First-principles data

Calculations on an In-for-Ge substitution (In_Ge) (next to 4 Cu and 4 V) in ZrVCu2Ge4 (P4mm) (1 in 16) with DFT-LDA (remark: doubtful: it includes the strain energy of another functional's geometry) yield an energy of substitution of 0.6 eV.
With DFT (r2SCAN), we obtain for a neutral H interstitial (H_i) in MgMoFe4 (F-43m) (24-atom cell) (remark: doubtful) a maximum host-atom displacement Δr_max of 0.099 Å.